DFT results

When the (10-1) surface of Rb2GdLuO4 (P2/m) is calculated with r²SCAN+rVV10, the surface energy per unit area is 0.7 J/m².
We ran r²SCAN+rVV10 on YCdAsSe(1 1 -1) surface (C2/m) and found that its surface energy per unit area is 0.7 J/m².
When the (10-10) surface of Cu2Al3 (P-3m1) is calculated with DFT (r2SCAN), the surface energy per unit area is 1.2 J/m².
When Pt19Ag6Au5B4(0 0 1) surface (Pm) is calculated with DFT (r2SCAN), the surface energy per unit area is 1.0 J/m².
We ran DFT (r2SCAN) on KNa2VO4(1 0 1) surface (I-42m) and found that its surface energy per unit area is 0.5 J/m².
We ran DFT (r2SCAN) on Lu9Zr10N20(0001) surface (R-3m) and found that its surface energy per unit area is 0.6 J/m².
When MgZnAl2As2Te2(0 0 1) surface (P-421m) is calculated with DFT (r2SCAN) (remark: may be polar), the surface energy per unit area is 1.1 J/m².
When NaLuO2(10-14) surface (R-3m) is calculated with r²SCAN+rVV10, the surface energy per unit area is 1.0 J/m².
When NaAgGa2O4(1 0 -1) surface (Pc) is calculated with DFT (r2SCAN), the surface energy per unit area is 1.1 J/m².
We ran r²SCAN+rVV10 on Sc18Sn4N17(0001) surface (R-3m) and found that its surface energy per unit area is 0.6 J/m².
When NiZnSi(2 1 0) surface (F-43m) (no spin) is calculated with DFT (r2SCAN), the surface energy per unit area is 1.3 J/m².
When the (001) surface of Cu(NO3)2 (P41212) is calculated with r²SCAN+U+rVV10, the surface energy per unit area is 0.3 J/m².
We ran DFT (r2SCAN) on RbLuO2(0001) surface (P63/mmc) and found that its surface energy per unit area is 0.6 J/m².
We ran DFT (r2SCAN) on CsLa3P2Se2(01-18) surface (R-3m) and found that its surface energy per unit area is 0.5 J/m².
We ran DFT (r2SCAN) on LaSc2TlN(1 1 0) surface (P4/mmm) and found that its surface energy per unit area is 1.0 J/m².
We ran DFT (r2SCAN) on ThMo2O8(0 0 1) surface (P21/c) and found that its surface energy per unit area is 0.5 J/m².
When Ti2RuIr2GeSi(1 1 1) surface (Cc) is calculated with DFT (r2SCAN) (remark: may be polar), the surface energy per unit area is 2.4 J/m².
When the (100) surface of TiSn2O4 (P42/mbc) is calculated with r²SCAN+rVV10, the surface energy per unit area is 0.5 J/m².
We ran DFT (r2SCAN) on NiCuZn2(1 0 1) surface (Pmmn) (no spin) and found that its surface energy per unit area is 1.5 J/m².
We ran DFT (r2SCAN) on YFe3Si2(11-21) surface (P6/mmm) and found that its surface energy per unit area is 1.9 J/m².
We ran r²SCAN+U on CaLa3Al6Th2O18(11-22) surface (P321) and found that its surface energy per unit area is 1.3 J/m².
We ran DFT (r2SCAN) on Ti2Ru3Ga2(0 0 1) surface (I4/mmm) and found that its surface energy per unit area is 1.3 J/m².
When Pd4Si(0 1 0) surface (Cmmm) is calculated with DFT (r2SCAN), the surface energy per unit area is 1.4 J/m².
We ran r²SCAN+rVV10 on Ca2Y3O2N2H(0 0 1) surface (I4/mmm) and found that its surface energy per unit area is 0.9 J/m².
We ran r²SCAN+rVV10 on the (02-21) surface of NaNbO3 (R3c) and found that its surface energy per unit area is 1.2 J/m².
When Sc3Ag2Zn2(1 1 4) surface (Immm) is calculated with DFT (r2SCAN), the surface energy per unit area is 1.3 J/m².
We ran DFT (r2SCAN) on the (101) surface of La16TbIr15O48 (P1) (remark: may be polar) and found that its surface energy per unit area is 1.3 J/m².
We ran DFT (r2SCAN) on Mg11BeSnSi11As24(1 0 -1) surface (P1) and found that its surface energy per unit area is 0.8 J/m².
When the (001) surface of Ta35WN18 (Cm) is calculated with DFT-PBEsol, the surface energy per unit area is 3.1 J/m².
When SrZn5(21-32) surface (P6/mmm) is calculated with DFT (r2SCAN), the surface energy per unit area is 1.0 J/m².
When the (310) surface of ZnAl2As2Te (C2221) is calculated with DFT (r2SCAN), the surface energy per unit area is 0.6 J/m².
We ran r²SCAN+rVV10 on Li2TbYTe4(0 0 1) surface (Cm) and found that its surface energy per unit area is 0.4 J/m².